[transition-state theory on r2SCAN+rVV10] amorphous SiO₂ with 4.1×10¹⁴ OH/cm², reaction O-[C3H9Si]* + AlEt3 → O-AlEt2* + [C3H9Si]Et (AlEt3 = triethylaluminium) at a full inhibitor layer of (dimethylamino)trimethylsilane (bound by SiMe3(NMe2) + H* → SiC3H9* + C2H7N; 2.8 per nm²), less one molecule per cell,, 1.45 nm² cell, gas at 10 Pa (remark: not checked against measurements; one patch of a glass that a learned potential made; the slab has a lower form; with estimated vibrations): log10 of the attempt frequency for reaction from the adsorbed state in s⁻¹ at 250 °C = 13.0, log10 of the rate constant from the adsorbed state in s⁻¹ at 250 °C = -9.1
[transition-state theory on r2SCAN+rVV10] clean Ru(0001) surface, reaction Ru(chd)(CO)3 → Ru(chd)(CO)2* + CO* (Ru(chd)(CO)3 = tricarbonyl(1,3-cyclohexadiene)ruthenium) at a full inhibitor layer of acetic acid (bound by AcOH → C2H3O2* + ½ H2; 7.6 per nm²), less one molecule per cell,, 1.57 nm² cell, gas at 10 Pa (remark: not checked against measurements; from a constrained structure, not a true saddle; the inhibitors move aside, over an unknown barrier; with estimated vibrations): log10 of the attempt frequency for reaction from the adsorbed state in s⁻¹ at 250 °C = 10.2, log10 of the rate constant from the adsorbed state in s⁻¹ at 250 °C = -15.8
[transition-state theory on r2SCAN+rVV10] a-Si₃N₄ slab terminated by NH₂ (4.3 nm⁻²) and NH (4.3 nm⁻²), reaction benzotriazole → C6H4N3* + H* (by N-H scission, opening one of the surface's Si-N bonds), 1.16 nm² cell, gas at 10 Pa (remark: this method missed its lab check on sticking probabilities; its edge-sharing tetrahedra may be unusually reactive; one patch of a glass that a learned potential made; the slab has a lower form; with estimated vibrations): log10 of the attempt frequency for reaction from the adsorbed state in s⁻¹ at 250 °C = 12.9, log10 of the rate constant from the adsorbed state in s⁻¹ at 250 °C = 9.1
[transition-state theory on r2SCAN+rVV10] amorphous HfO₂ with 6.7×10¹⁴ OH/cm², reaction O-[C4H12NSi]* + Ru(EtCp)2 → O-Ru(EtCp)* + [C4H12NSi]EtCp (Ru(EtCp)2 = bis(ethylcyclopentadienyl)ruthenium) at a full inhibitor layer of bis(dimethylamino)dimethylsilane (bound by SiMe2(NMe2)2 + H* → SiC4H12N* + C2H7N; 1.7 per nm²), less one molecule per cell,, 1.19 nm² cell, gas at 10 Pa (remark: not checked against measurements; a higher saddle may lie on the way; an unconfirmed saddle; one patch of a glass that a learned potential made; other bonds change too; with estimated vibrations): log10 of the attempt frequency for reaction from the adsorbed state in s⁻¹ at 250 °C = 12.5, log10 of the rate constant from the adsorbed state in s⁻¹ at 250 °C = -24.2
[transition-state theory on r2SCAN+rVV10] amorphous Al2O3 with 7.2 OH per nm², reaction [C6H5N]H* + HfCl4 → [C6H5N]HfCl3* + HCl at a full inhibitor layer of aniline (bound by aniline + OH* → C6H6N* + H2O; 4.5 per nm²), less one molecule per cell,, 1.11 nm² cell, gas at 10 Pa (remark: not checked against measurements; one patch of a glass that a learned potential made; the slab has a lower form; with estimated vibrations): log10 of the attempt frequency for reaction from the adsorbed state in s⁻¹ at 250 °C = 13.1, log10 of the rate constant from the adsorbed state in s⁻¹ at 250 °C = -3.4
[transition-state theory on r2SCAN+rVV10] Mo(110) + (2×1)-O(3-fold hollow) at θ = 1/2, reaction Hf(NMe2)4 → C8H23HfN4* + H* (by C-H scission, with the H going to the surface's O; Hf(NMe2)4 = tetrakis(dimethylamido)hafnium), 1.12 nm² cell, gas at 10 Pa (remark: this method missed its lab check on sticking probabilities; crowded by its periodic images; other bonds change too; the adsorbed molecule has a nearly broken bond; with estimated vibrations): log10 of the attempt frequency for reaction from the adsorbed state in s⁻¹ at 250 °C = 12.6, log10 of the rate constant from the adsorbed state in s⁻¹ at 250 °C = -0.7
[transition-state theory on r2SCAN+rVV10] clean Cu(111) surface, reaction CoCp2 → CoC5H5* + C5H5* (CoCp2 = bis(cyclopentadienyl)cobalt), 0.88 nm² cell, gas at 10 Pa (remark: this method missed its lab check on sticking probabilities; a higher saddle may lie on the way; with estimated vibrations): log10 of the attempt frequency for reaction from the adsorbed state in s⁻¹ at 250 °C = 11.8, log10 of the rate constant from the adsorbed state in s⁻¹ at 250 °C = -1.6
[transition-state theory on r2SCAN+rVV10] clean W(110) surface, reaction HfCl4 → HfCl3* + Cl* at a full inhibitor layer of tris(dimethylamino)(methyl)silane (bound by SiMe(NMe2)3 → SiC5H15N2* + C2H6N*; 1.3 per nm²), less one molecule per cell,, 1.48 nm² cell, gas at 10 Pa (remark: not checked against measurements; with estimated vibrations): log10 of the attempt frequency for reaction from the adsorbed state in s⁻¹ at 250 °C = 13.1, log10 of the rate constant from the adsorbed state in s⁻¹ at 250 °C = 9.2
[transition-state theory on r2SCAN+rVV10] clean (100)-oriented TiN surface, reaction [C4H7O]* + MoF6 → F* + [C4H7O]MoF5* at a full inhibitor layer of butanal (bound by butanal → C4H7O* + ½ H2; 5.6 per nm²), 1.78 nm² cell, gas at 10 Pa (remark: not checked against measurements; from a constrained structure, not a true saddle; the adsorbed precursor is ionized, so this holds only at about one per cell; the top may be a constrained point on the way into the layer; with estimated vibrations): log10 of the attempt frequency for reaction from the adsorbed state in s⁻¹ at 400 °C = 12.2, log10 of the rate constant from the adsorbed state in s⁻¹ at 400 °C = 3.6